At the PET-OMat-S (machine-learned potential) level, tetragonal MnPSrZn [P4/nmm] shows a polycrystalline shear modulus in the Voigt-Reuss-Hill approximation of 20.55 GPa, a Hill Young's modulus EH of 54.32 GPa, a C11 of 101.0 GPa, a C12 of 44.66 GPa, a C13 of 25.76 GPa and a C33 of 74.05 GPa.

According to MACE-MPA-0 (machine-learned potential), La3Fe2Ge4 [C2/m] (remark: without LO-TO splitting) has a maximum zone-center phonon frequency (no LO-TO splitting) of 244 cm-1.

At the GGA-PBEsol level, monoclinic Au3Co2Cu5Fe2 [Cm] (-1.5% biaxial strain parallel to (001), zero out-of-plane strain) shows an average nearest-neighbor distance of 2.455 Å, a min. Co–1NN distance of 2.323 Å and a largest Co–ligand distance in the first coordination shell of 2.852 Å.

At the DFT-LDA level, cubic vanadium [Im-3m] (+2% biaxial strain parallel to (111), zero out-of-plane strain) shows a density of electronic states g(E) within roughly 0.2 eV on either side of the Fermi level of 1.885 states/eV per atom, a mean Fermi velocity ⟨vF⟩ of 3.785 10⁵ m/s, an E(ε) − E(0) of 12.69 meV/atom and an average of the two in-plane principal stresses (tension taken as positive) of 7.577 GPa.

At the rVV10 level, C54H58Sn2 [P-1] shows a lowest q = 0 optical phonon frequency ν_opt (minus sign if imaginary) of 22.30 cm-1.

At the GGA-PBEsol level, monoclinic CuGaSTe [Cc] ((001) biaxial strain, ε = -1%) shows an E(ε) − E(0) of 1.214 meV/atom and an average of the two in-plane principal stresses (tension taken as positive) of -0.850 GPa.

At the r²SCAN level, LaY2RhPd2Al3 [Amm2] (+3% uniaxial strain along [001]) shows a volume per atom of 20.5 Å³ per atom.

At the DFT-LDA level, trigonal Ca2N2Sr [P-3m1] (remark: doubtful: it includes the strain energy of another functional's geometry) shows a formation enthalpy of -0.99 eV atom⁻¹.

According to GGA-PBEsol, L10 IrNb has a density of electronic states g(E) within roughly 0.2 eV on either side of the Fermi level of 0.795 states/eV per atom, a mean Fermi velocity ⟨vF⟩ of 6.319 10⁵ m/s, a polycrystalline shear modulus in the Voigt-Reuss-Hill approximation of 117.4 GPa, a Hill Young's modulus EH of 309.6 GPa, a C11 of 471.2 GPa and a C12 of 147.6 GPa. Experiment gives IrNb (P4/mmm) a Young's modulus of 268 GPa (L1_0).

At the r²SCAN level, Hf4FeAl2O [P-3m1] shows a density of electronic states g(E) within roughly 0.2 eV on either side of the Fermi level of 0.559 states/eV per atom, a spin polarization around the Fermi energy of 13.61 % and a highest spin magnetic moment among all atomic sites of 2.062 μB.

At the HSE level, rhombohedral ordered Mg0.4Zn0.6S0.2Se0.8 [R3m] shows a unit-cell parameter a of 4.050 Å, a c-axis lattice parameter of 49.96 Å, a volumetric mass density of 4.161 g/cc and an average nearest-neighbor distance of 2.458 Å.

According to r²SCAN, tetragonal ordered Hf0.5Ti0.5Zr2Si2 [P4/m] ((001) biaxial strain, ε = +1%) has a unit-cell parameter a of 7.034 Å, a c-axis lattice parameter of 3.699 Å, a volumetric mass density of 6.385 g/cc, an average nearest-neighbor distance of 2.637 Å, a min. Ti–1NN distance of 2.768 Å and a largest Ti–ligand distance in the first coordination shell of 2.768 Å.

At the r²SCAN level, tetragonal AgAlGaPd5 [I4mm] shows a volume per atom of 14.9 Å³ per atom.

At the HSE level, orthorhombic ordered Hf0.5Ti0.5Tl2Al3 [Amm2] shows a theoretical band-gap energy of 0.00 eV.

According to r²SCAN, tetragonal LiNbPt2 [P4/mmm] has a volume per atom of 14.4 Å³ per atom.

At the r2SCAN+D4 level, triclinic C16H2Br2F10N4 [P-1] (at 2 GPa) shows a theoretical band-gap energy of 1.96 eV.